Computed values

A S-on-N substitution in tetragonal TiNbN₂ (I4₁/amd) (25% S substitution) was studied in optB86b-vdW, where its density of electronic states g(E) within roughly 0.4 eV on either side of the Fermi level equals 0.457 states/eV per atom.
orthorhombic TaVN₂ (Amm2) was studied in r²SCAN+rVV10, where its density of electronic states g(E) within roughly 0.4 eV on either side of the Fermi level equals 0.120 states/eV per atom.
Within DFT (r2SCAN), a Ga-on-Cd substitution in orthorhombic LiLaCdP₂ (Pmmm) (25% Ga substitution) is found to have a density of electronic states g(E) within roughly 0.4 eV on either side of the Fermi level of 0.256 states/eV per atom.
Within DFT (r2SCAN), a S-on-N substitution (next to 3 Hf and 3 Zr) in trigonal HfZrTiN₃ (P3m1) (8.33% S substitution) is found to have a density of electronic states g(E) within roughly 0.4 eV on either side of the Fermi level of 0.356 states/eV per atom.
Within DFT-PBEsol, Pt6Ag5Au (I4/mmm) (remark: doubtful) is found to have a density of electronic states g(E) within roughly 0.4 eV on either side of the Fermi level of 0.746 states/eV per atom.
hexagonal Nb₃AlC₂ (P6₃/mmc) was studied in optB88-vdW, where its density of electronic states g(E) within roughly 0.4 eV on either side of the Fermi level equals 0.295 states/eV per atom.
Within GFN1-xTB (tight binding), a nanosheet of NbMoS₃Se is found to have a density of electronic states g(E) within roughly 0.4 eV on either side of the Fermi level of 0.585 states/eV per atom.
Within rVV10, hexagonal NbW₃Se₈ (P6̄m2) is found to have a density of electronic states g(E) within roughly 0.4 eV on either side of the Fermi level of 0.260 states/eV per atom.
Within PBE+rVV10L, the (100) surface of PdNiGe2 (Pmn21) (5.3 Å film) is found to have a density of electronic states g(E) within roughly 0.4 eV on either side of the Fermi level of 0.495 states/eV per atom.
A sheet of ReMoO6 was studied in AM05 (remark: doubtful), where its density of electronic states g(E) within roughly 0.4 eV on either side of the Fermi level equals 0.212 states/eV per atom.
A Ti-on-Ta substitution in orthorhombic ordered Ta₀.₅Nb₀.₅N (Pmc2₁) (25% Ti substitution) was studied in LAK, where its density of electronic states g(E) within roughly 0.4 eV on either side of the Fermi level equals 0.323 states/eV per atom.
Within PBE+D3(BJ), MoVS4 (P-6m2) is found to have a density of electronic states g(E) within roughly 0.4 eV on either side of the Fermi level of 0.284 states/eV per atom, a spin polarization near EF of -20.32 % and a highest spin moment of any atom of 0.693 μB.
A B-on-N substitution (site 1 of 3) in rhombohedral Hf₄N₃ (R3m) (16.7% B substitution) was studied in TPSS (remark: doubtful: the average over energy may be far from the value at the Fermi level itself, and can even change the other way), where its density of electronic states g(E) within roughly 0.4 eV on either side of the Fermi level equals 0.517 states/eV per atom.
Within DFT (LDA), a neutral In-site vacancy in rhombohedral InBP₂ (R3m) (28-site supercell) is found to have a density of electronic states g(E) within roughly 0.4 eV on either side of the Fermi level of 0.171 states/eV per atom.
Within DFT (r2SCAN), BaAg2As2 (I4/mmm) is found to have a density of electronic states g(E) within roughly 0.4 eV on either side of the Fermi level of 0.292 states/eV per atom.
rhombohedral LiCo₃Fe₃SiGe₃ (R3m) was studied in WC, where its density of electronic states g(E) within roughly 0.4 eV on either side of the Fermi level equals 0.804 states/eV per atom, its spin polarization near EF equals -34.39 % and its highest spin moment of any atom equals 1.951 μB.